First-principles data

At the TASK on r²SCAN geometries level, wurtzite CdSe (P63mc) with Cl on 1.39% of the Se sites (2.4×10²⁰ cm⁻³) (periodic array of neutral dopants, at the undoped r2SCAN+rVV10 lattice, no spin-orbit coupling) (remark: the same calculation in HSE06 missed its lab check) shows a m*_opt ∥ c (undoped host, rigid bands, same n) of 0.252 m₀ and a conductivity effective mass perpendicular to c (pristine host, rigid-band model, same electron density) of 0.288 m₀.

At the rev-vdW-DF2 level, the Si-terminated HfSi(210) slab with CHCHCCHC adsorbed (bulk axes b < c < a) shows a net Bader charge of the adsorbate of -2.94 e, a Δφ on adsorption at 1.07 nm² per adsorbate of -0.29 eV and a highest harmonic wavenumber of the adsorbate of 3021 1/cm.

According to rev-vdW-DF2, a SnS2-supported PtSSe layer (Se-Pt-S upward) in AbC BaC registry (stacking sequence read from the bottom up, capital letters denote anions, lattice-matched by strain) (remark: not checked against measurements; sensitive to the choice of valence shells) has an energy referenced to the AbC AcB stacking order of 13.17 meV per unit cell and a vdW gap d_vdW (atomic plane to atomic plane) of 3.006 Å.

According to rev-vdW-DF2, SiH3SiH2SiH2 adsorbed on the Co/Si-terminated (100) surface of CoSi precovered with 3.2 Me-amd per nm² (1.56 nm² cell, Me-amd: N,N'-dimethylacetamidinate) (remark: the layer has a lower arrangement that the search missed) has a net Bader charge of the adsorbate of -0.33 e, a change in surface work function after adsorption of 0.42 eV and a highest harmonic wavenumber of the adsorbate of 2191 1/cm.

According to r²SCAN, platinum (Pt) (space group Fm-3m) (tensile loading in the [100] direction, uniaxial stress state) (remark: a lower, probably false magnetic state was set aside) has a lateral strain in the [010] direction at 1% elongation of -0.4 %, a lateral strain in the [010] direction at 2.5% elongation of -1.0 % and a lateral strain in the [010] direction at 5% elongation of -1.9 %.

At the DD-r²SCAN level, zinc at the gallium position neighboring hydrogen in an interstitial position in beta-gallium oxide (space group C2/m) (minimum-energy configuration at every charge state) (remark: not checked against measurements) shows a lowest eigenvalue of the elastic dipole tensor in charge state 0 (positive for lattice expansion) of 4.5 eV, a median of the three elastic dipole tensor eigenvalues for the defect with charge 0 (positive when the crystal tends to expand) of 5.5 eV and a largest principal value of the elastic dipole tensor in charge state 0 (positive for lattice expansion) of 8.0 eV.

At the DFT-LDA level, Mg-substituted polar orthorhombic HfO2 with Mg on 3.12% of cation sites, having compensating vacancies on 1.56% and uncompensated vacancies on 1.56% of its O sites (stress-free, one SQS (Hf31MgO62), homogeneous switching, polar layers become spacers and spacers become polar) (remark: not checked against measurements) shows a total energy change on polarization reversal with the dopant configuration frozen of 23.1 meV per formula unit and a switched charge density along c divided by two (P_s) of 56.5 μC cm⁻².

According to r²SCAN, Au on Zn's site in zinc-blende ZnS (space group F-43m) (charge -1) has a mean Bader charge on 4 S atoms at 2.5 Å from the defect centre of -0.85 e and a mean Bader charge on 11 Zn atoms at 3.8 Å from the defect centre of 0.94 e.

At the r²SCAN+rVV10 level, the band of the O-H stretch of weakly hydrogen-bonded OH bonded to Si (the higher in wavenumber of 2 such; one mode per cell) at the reacting site after the step O-SiMe3* + MoO2Cl2 → O-MoO2Cl* + SiMe3Cl (earlier: SiMe3(NMe2) binds at O-H and loses NMe2 as HNMe2) on α-cristobalite SiO2(101) surface with 4.9 single silanol groups per nm² (simulation cell of 1.6 nm²) (remark: not checked against measurements; the product may have lower forms) shows an IR intensity per cell with the field normal to the surface of 1.9 km/mol.

According to ωB97X-D3(BJ), the gas-phase abstraction Mo((CH3)3CN)2(N(CH3)2)2 + OH → Mo(CH3C(CH2)(CH3)N)((CH3)3CN)(N(CH3)2)2 + H2O has an entropy of the doublet transition state relative to the separated reactants at 298 K and 1 bar of -158.8 J/(mol K) and a zero-point energy of the doublet transition state relative to the separated reactants of -3.8 kJ/mol.

At the HSE level, carbon at the oxygen position in HZO (HfZrO4) (space group Pc) (Hf2Zr2-coordinated O site (⟨d⟩ 2.19 Å), then after e⁻ capture a Hf2Zr2-coordinated O site (⟨d⟩ 2.19 Å), net magnetization 0 μB at charge +4, 1 μB at charge +3, charge +3 in a metastable form) (remark: it has rearranged away from the named sites; from an extrapolated curve; such barriers missed their lab check, and real ones can be far lower) shows a classical electron-capture energy barrier from the crossing of the configuration-coordinate curves, initial charge +4 of 0.01 eV and an activation barrier for capture of an electron at charge +4, Marcus model of 0.00 eV.

At the harmonic transition-state theory on r²SCAN+rVV10//rev-vdW-DF2 level, the reaction RuCl2(CO)3* + AlCl2* → RuCl(CO)3* + AlCl3* on Al/Ru-terminated RuAl(110) (remark: the same calculation in rev-vdW-DF2 missed its lab check on barriers; the saddle has no imaginary mode on a rigid slab; the slab's lower magnetic state isn't used) shows a 200 °C forward rate constant per site at unit coverages, log10(k/s⁻¹) of 7.8, a 300 °C forward rate constant per site at unit coverages, log10(k/s⁻¹) of 8.7, a 400 °C forward rate constant per site at unit coverages, log10(k/s⁻¹) of 9.2 and a 300 °C reverse rate constant per site at unit coverages, log10(k/s⁻¹) of 1.6.

At the RPBE//rev-vdW-DF2 level, CH3CH* → CH2CH* + H* on η2-CuAl(001) (Al/Cu-terminated, axis convention b < c < a) (remark: not checked against measurements) shows a surface reaction energy ΔE, each adsorbate in its own cell of 0.56 eV.

At the LAK on r²SCAN geometries level, an O vacancy holding one H (charge 0; as H on metal; the missing O was bonded to 2 Ga and 1 Zn; nearest metals Ga at 1.8 Å, Ga at 1.8 Å, Zn at 1.9 Å, Zn at 3.3 Å and Zn at 3.4 Å) in amorphous Ga-Zn oxide (Ga:Zn = 1:5) (remark: not checked against measurements; a learned potential made the glass; it may ionize in a larger cell; this form is never the stable one in HSE06) shows a standard deviation of the complete electron paramagnetic resonance line shape from hyperfine coupling to indium, gallium and hydrogen nuclei of 125.1 mT, a residual In, Ga and H hyperfine-induced ESR width without the dominant nucleus (SD of the full spectrum about its centre) of 2.7 mT and a PR_spin (fraction of cell, ≈150 atoms) of 0.031.

At the r²SCAN+rVV10 level, one S atom on free-standing monolayer h-BN with a 21.8° tilt grain boundary of pentagons and heptagons containing B–B bonds (penetration transition state, optimized defect has two distinct faces, one denoted upper) (remark: bonds of the sheet break open) shows a total spin moment M_s of 0.00 μB.

According to LAK on r²SCAN geometries, an In atom (bonded to 5 O at 2.01 to 2.63 Å) in In-Ga-O in the amorphous phase (In:Ga at. ratio 2:1) (melt-quench model no. 8, without defects) (remark: such values missed their lab check, which had only other elements; a learned potential made the glass) has a C_Q (e²qQ/h) of ¹¹⁵In of -337 MHz.

According to r²SCAN, Mn at the Ir(111)/TaN(0001) coincidence interface with N-terminated WC-type TaN (1 solute per 1.02 nm², 16:13 surface unit cell match, twist angle 13.9°, TaN strain 2.7% and 2.7%) (remark: this method missed its lab check; an idealized interface, with no sites tried inside the TaN; the fracture surfaces are metastable) has a Rice-Wang embrittlement energy per solute atom, signed negative for embrittlers and positive for cohesion enhancers, solute ending up on the TaN fracture surface of 0.39 eV and a ΔW_sep (solute on the TaN fracture surface) of 0.06 J/m2.

According to PBE0-D3(BJ) on r²SCAN+rVV10 geometries, the reaction Si-Si + NH3 → Si-NH2 + H-Si of one molecule with one Si-Si bond in Si52N56H16 model of Si-rich a-SiN:H with 13% hydrogen content (at one 2.37 Å bond picked as typical, with the attacked Si bonded to 2 N and 2 Si, and the leaving Si to 1 H, 2 N and 1 Si at angles of 100°, 114° and 119° to the bond) (remark: the same calculation in r2SCAN+rVV10 missed its lab check on reaction energies; the glass is a bond-switching model; other bonds change too) has a reaction energy relative to the gas-phase molecule and the pristine glass (negative = exothermic) of 0.42 eV.

According to r²SCAN, an O atom (bonded to 2 In and 2 Zn; 3.78 Å from the defect) at interstitial H (charge +1; as a hydroxyl; nearest metals Zn at 2.5 Å, Zn at 2.5 Å, In at 2.6 Å, In at 2.7 Å and In at 2.8 Å) in amorphous In-Ga-Zn oxide (In:Ga:Zn = 1:3:2) (remark: not checked against measurements; a learned potential made the glass; without the cell's charged background, about 0.2 eV higher per unit of positive charge; with the core hole its sign may differ) has an O 1s BE shift (initial state only) vs. mean O BE of the defect-free film of -0.19 eV and an initial-state ΔBE(O 1s) vs. the same atom without the defect of 0.22 eV.

According to r²SCAN+rVV10, Mg-doped polar orthorhombic HfO2 (Pca2₁) with Mg on 6.25% of cation sites and charge-compensating vacancies on 3.12% of O sites (film orientation (001), biaxial strain -2%, one Hf30Mg2O62 SQS, switching path: uniform, via Pbcm, oxygen through the cation planes) (remark: not checked against measurements) has an energy barrier for polarization reversal of 150.3 meV per formula unit, a total energy change on polarization reversal with the dopant configuration frozen of 18.1 meV per formula unit and a switched charge density along c divided by two (P_s) of 69.4 μC cm⁻².

According to r²SCAN ΔSCF on r²SCAN+rVV10 geometries, a surface Al atom (bonded to 3 N and F; 1.8 Å below the adsorbate-free surface's top heavy atom) beside intact adsorbed TiCl4 on AlN(0001) with a 3:4 ratio of adsorbed F to top-layer Al (adsorption density 1.00 nm⁻²) (remark: its lab check passed, but had no case like this; the slab has an unscreened polarization field; the slab's own field lowers the top's lines by roughly 0.55 eV against the substrate's; a bond of the surface opens) has a ΔE_B(Al 2p3/2) relative to the substrate line of 0.87 eV and an initial-state component of the Al 2p3/2 binding energy shift with respect to the substrate line of 0.60 eV.

At the r²SCAN level, a Zn atom (bonded to 4 O; to 5 O without the defect; 2.21 Å from the defect) at an O vacancy (charge 0; the missing O was bonded to 1 Ga and 3 Zn; nearest metals Ga at 1.4 Å, Zn at 1.6 Å, Zn at 2.2 Å, Zn at 2.3 Å and Zn at 3.2 Å) in Ga-Zn-O in the amorphous phase (Ga:Zn at. ratio 1:2) (remark: not checked against measurements; a learned potential made the glass; with the core hole its sign may differ) shows a Zn 1s BE shift (initial state only) vs. mean Zn BE of the defect-free film of 0.27 eV and an initial-state ΔBE(Zn 1s) vs. the same atom without the defect of 0.63 eV.

At the RPBE//rev-vdW-DF2 level, HCOOH* dissociation to CHOH* and O* on the Rh(211) surface at a Cp precoverage of 1.7 nm⁻² (A = 1.78 nm²) (remark: not checked against measurements; the search may have missed a lower arrangement of the layer) shows a surface reaction energy ΔE, each adsorbate in its own cell of -0.26 eV.

At the LAK on r²SCAN geometries level, an O atom (bonded to 2 In and 2 Zn; 3.08 Å from the defect) at an O vacancy holding one H (charge -1; as H on metal; the missing O was bonded to 3 In and 1 Zn; nearest metals In at 2.0 Å, In at 2.1 Å, Zn at 2.4 Å, Zn at 3.2 Å and Zn at 3.2 Å) in non-crystalline In–Ga–Zn oxide with [In]:[Ga]:[Zn] = 2:1:3 (remark: such values missed their lab check; a learned potential made the glass; it may ionize in a larger cell; metals trap two of the electrons, and in HSE06 such forms are almost never as stable as charge +1; includes a lasting rearrangement of the glass; the sign means little, as η is near 1) shows a ¹⁷O quadrupole coupling constant (C_Q) of 2.87 MHz.